DFT results

Compound  Symmetry  Functional  Distance to the next valence band [eV]
CsZn2(BO3)F2  R32  r2SCAN  0.54
calcium palladium titanium oxide CaPd₃Ti₄O₁₂  Im3̄  r2SCAN  0.05
β-Lu₂Si₂O₇  -  r2SCAN  0.09
SrSn(PO4)2  C2/m  r2SCAN  0.18
Bi₂O(SO₄)₂  P1̄  r2SCAN  0.00
La₇PCl₁₂  R3̄  r2SCAN+rVV10  0.12
Rb₂UO₂Cl₄  C2/m  r2SCAN+rVV10  0.16
ordered Rb₀.₆Na₀.₄I₀.₆Cl₀.₄  I4/mmm  r2SCAN+rVV10  0.00
Sr₂HgSbP  Cmc2₁  r2SCAN+rVV10  0.04
Tl2CuSbS4  I-4  r2SCAN+rVV10  0.77
C12H18N2O2  P21/c  r2SCAN+rVV10  0.00
Zn₂GaSbO₆  R3  r2SCAN  0.00
strontium silver titanium fluoride SrAg₂TiF₈  P2/m  r2SCAN  0.21
ZnInSnCl5  C2/c  r2SCAN+rVV10  0.07
C₁₂H₁₄N₂O₃S  P1̄  r2SCAN+rVV10  0.19
C₁₉H₁₄N₂O₄  P1̄  r2SCAN+rVV10  0.00